Computed values

1. ordered Cd$_{0.25}$Zn$_{0.75}$Te [Pm]: DFT-r2SCAN lowest optical phonon frequency at Γ (imaginary shown as negative) 33.10 cm-1, one-third of the trace of the high-frequency dielectric tensor 7.610, directionally averaged long-wavelength refractive index 2.759
2. Ti4S5Te3 [P3m1], -1.2% uniaxial strain along [11-20]: r2SCAN+D3(BJ) lowest optical phonon frequency at Γ (imaginary shown as negative) 15.92 cm-1
3. AgIr7 [P4/mmm], -1.5% biaxial strain in the (110) plane: PET-OMat-S (machine-learned potential) lowest optical phonon frequency at Γ (imaginary shown as negative) 50.35 cm-1
4. Ni$_{3}$Sb [Pm$\bar{3}$m]: DFT-r2SCAN lowest optical phonon frequency at Γ (imaginary shown as negative) 149.5 cm-1
5. L10 FeNi, applied [001]–[100] shear of +2.4%: MACE-MPA-0 (machine-learned potential) lowest optical phonon frequency at Γ (imaginary shown as negative) 165.9 cm-1
6. TiHf$_{2}$S$_{6}$ [P$\bar{3}$m1], (0001) biaxial strain, ε = -2%: r2SCAN+D3(BJ) lowest optical phonon frequency at Γ (imaginary shown as negative) 21.16 cm-1
7. CuNaC$_{2}$ [P4/mmm]: DFT-HSE06 lowest optical phonon frequency at Γ (imaginary shown as negative) 100.4 cm-1
8. FePtCu2 [P4mm], on the lattice of FeNiCu2: PET-OMat-S (machine-learned potential) lowest optical phonon frequency at Γ (imaginary shown as negative) 119.4 cm-1
9. Y$_{2}$LaO$_{4}$I [P4/mmm], fixed LaSb$_{2}$O$_{4}$I cell: DFT-PBEsol lowest optical phonon frequency at Γ (imaginary shown as negative) 22.74 cm-1
10. Ba2CdTeO6 [R-3], +3.6% biaxial strain in the (0001) plane: r2SCAN+D3(BJ)-ATM lowest optical phonon frequency at Γ (imaginary shown as negative) 92.73 cm-1, one-third of the trace of the high-frequency dielectric tensor 4.202, directionally averaged long-wavelength refractive index 2.050
11. Sn$_{2}$BaO$_{3}$ [C2/c], applied [001]–[010] shear of +2.25%: DFT-PBEsol lowest optical phonon frequency at Γ (imaginary shown as negative) 42.73 cm-1, one-third of the trace of the high-frequency dielectric tensor 6.203, directionally averaged long-wavelength refractive index 2.491
12. ordered Mg$_{0.2}$Cd$_{0.4}$Hg$_{0.4}$Te [R3m]: DFT-r2SCAN lowest optical phonon frequency at Γ (imaginary shown as negative) 16.58 cm-1
13. Al$_{3}$Ir$_{4}$Mo [P4/mmm]: DFT-PBEsol lowest optical phonon frequency at Γ (imaginary shown as negative) 72.21 cm-1
14. MoHfS$_{3}$Te [P3m1], (0001) biaxial strain, ε = +1.6%: rev-vdW-DF2 lowest optical phonon frequency at Γ (imaginary shown as negative) 34.37 cm-1
15. Al$_{3}$B$_{2}$As$_{5}$ [Imm2]: DFT-PBEsol lowest optical phonon frequency at Γ (imaginary shown as negative) 69.41 cm-1, κ$_{l}$,avg (300 K) 32.30 W/m-K, average lattice thermal conductivity of the isotopically pure crystal at 300 K 32.49 W/m-K
16. GaTlMg$_{2}$Li$_{2}$O$_{6}$ [C2], (001) biaxial strain, ε = +0.75%: DFT-r2SCAN lowest optical phonon frequency at Γ (imaginary shown as negative) 124.3 cm-1, one-third of the trace of the high-frequency dielectric tensor 4.028, directionally averaged long-wavelength refractive index 2.007